{"formula": "NbGe2", "sg": "I4/mmm", "case": "+1.5% biaxial strain in the (001) plane, other dimensions held", "xc": "r2SCAN meta-GGA", "average distance from each atom to its closest neighbor [angstrom]": 2.779, "minimum first-shell distance around Ge [angstrom]": 2.769, "first-shell Ge bond distance (max.) [angstrom]": 2.868}
{"formula": "4H-Ag", "sg": "P63/mmc", "case": "+3% shear strain between [1-100] and [11-20]", "xc": "r2SCAN meta-GGA", "average distance from each atom to its closest neighbor [angstrom]": 2.853, "minimum first-shell distance around Ag [angstrom]": 2.853, "first-shell Ag bond distance (max.) [angstrom]": 2.928}
{"formula": "Ti5C6", "sg": "Cmmm", "case": "on the lattice of Ti5B6", "xc": "r2SCAN meta-GGA", "average distance from each atom to its closest neighbor [angstrom]": 1.992, "first-shell ⟨d⟩ at the C site [angstrom]": 2.096}
{"formula": "Ba4Ti3Se10", "sg": "I4/mmm", "case": "on the lattice of Ba4Zr3Se10", "xc": "r2SCAN meta-GGA", "average distance from each atom to its closest neighbor [angstrom]": 2.784, "average distance from the Ti site to its 6 nearest neighbors [angstrom]": 2.615}
{"formula": "C7H5Br2NO2", "sg": "P-1", "case": "+3% uniaxial strain along [001], other dimensions held", "xc": "r2SCAN+D3(BJ)", "average distance from each atom to its closest neighbor [angstrom]": 1.238, "minimum first-shell distance around Br [angstrom]": 1.892, "first-shell Br bond distance (max.) [angstrom]": 1.898}
{"formula": "CeSF", "sg": "P4/nmm", "case": "+1.5% biaxial strain in the (001) plane, other dimensions held", "xc": "DFT (PBEsol)", "average distance from each atom to its closest neighbor [angstrom]": 2.651, "minimum first-shell distance around S [angstrom]": 2.856, "first-shell S bond distance (max.) [angstrom]": 3.460}
{"formula": "GaSb2Se", "sg": "R3m", "case": "+1.8% shear strain between [0001] and [11-20]", "xc": "r2SCAN+D3(BJ)", "average distance from each atom to its closest neighbor [angstrom]": 2.701, "minimum first-shell distance around Ga [angstrom]": 2.559, "first-shell Ga bond distance (max.) [angstrom]": 2.560}
{"formula": "CdInGaGeN4", "sg": "I-4", "case": "-3% uniaxial strain along [100], other dimensions held", "xc": "HSE06 hybrid DFT", "average distance from each atom to its closest neighbor [angstrom]": 1.941, "minimum first-shell distance around N [angstrom]": 1.847, "first-shell N bond distance (max.) [angstrom]": 2.225}
{"formula": "CaBiSe2Br", "sg": "C2/m", "case": "+1.5% biaxial strain in the (001) plane, other dimensions held", "xc": "r2SCAN meta-GGA", "average distance from each atom to its closest neighbor [angstrom]": 2.812, "minimum first-shell distance around Se [angstrom]": 2.711, "first-shell Se bond distance (max.) [angstrom]": 3.214}
{"formula": "NbCrN", "sg": "P4/nmm", "case": "+1% uniaxial strain along [110], other dimensions held", "xc": "r2SCAN meta-GGA", "average distance from each atom to its closest neighbor [angstrom]": 2.078, "minimum first-shell distance around Nb [angstrom]": 2.146, "first-shell Nb bond distance (max.) [angstrom]": 2.327}
{"formula": "V2Pt3", "sg": "Cmcm", "case": "on the lattice of V2Ni3", "xc": "r2SCAN meta-GGA", "average distance from each atom to its closest neighbor [angstrom]": 2.495, "average distance from the Pt site to its 12 nearest neighbors [angstrom]": 2.538}
{"formula": "Ga2AlN2P", "sg": "Imm2", "case": "+1% biaxial strain in the (010) plane, other dimensions held", "xc": "r2SCAN meta-GGA", "average distance from each atom to its closest neighbor [angstrom]": 1.998, "minimum first-shell distance around Ga [angstrom]": 1.981, "first-shell Ga bond distance (max.) [angstrom]": 2.046}